Computed values

According to hybrid DFT (HSE06), Ce2W3O12 (cerium tungsten oxide) in C2/c (remark: the magnetic order is undecided) has a largest atomic moment of 0.95 μB, a magnetisation of 0.09 T and a lead of parallel spins over the best other order of 0.0 meV per magnetic atom.
At the DFT (r2SCAN) level, Ba1 Be1 H3 N1 in Pnma shows a volume of 12.2 Å³/atom.
According to r2SCAN+rVV10, In2S3 in Cmc21 has a net magnetic moment of 0.00 μB/atom.
According to hybrid DFT (HSE06), R-Nb2O5 has a net magnetic moment of 0.00 μB/atom.
At the DFT (r2SCAN) level, a (131) slab of Ge1 Si1 Zr1 in Cmcm shows a surface energy of 1.40 J/m2.
According to DFT (r2SCAN), D03 TaW3 has a formation energy of -0.09 eV/atom.
According to DFT (r2SCAN), C1 N4 Sc3 Zr2 in R-3m has a formation energy of -1.93 eV/atom.
At the DFT (r2SCAN) level, the He_i defect in c-Zr3N4 in I-43d shows a binding energy of one added He atom of -1.33 eV, a volume that one added He atom takes up of 34.7 Å³ and a change of the cell's net moment with one He atom added of 0.00 μB.
According to DFT (r2SCAN), a (20-25) slab of Tl5Ir3O14 (thallium iridium oxide) in R-3m has a surface energy of 1.11 J/m2.
At the DFT (r2SCAN) level, Ge1 N1 Zr2 in P63/mmc shows a net magnetic moment of 0.00 μB/atom.
At the DFT (r2SCAN) level, BiPdO2 (bismuth palladium oxide) in P21/m shows a net magnetic moment of 0.00 μB/atom.
At the r2SCAN+rVV10 level, As1 Ga4 P2 Sb1 in Pmn21 shows a formation energy of -0.38 eV/atom.